DFT results

NbHgI4 [C2/m] by rVV10 (remark: without LO-TO splitting) => highest optical phonon frequency at Γ 191 cm^-1
Sc3ZrCu2 [P4/mmm], -2.4% biaxial strain in the (001) plane by PET-OMat-S (machine-learned potential) (remark: without LO-TO splitting) => highest optical phonon frequency at Γ 209 cm^-1
Ca2ScTaO6 [P4/mmm] by SevenNet-0 (machine-learned potential) (remark: without LO-TO splitting) => highest optical phonon frequency at Γ 867 cm^-1
CoFI [P21/m] by BEEF-vdW (remark: without LO-TO splitting) => highest optical phonon frequency at Γ 394 cm^-1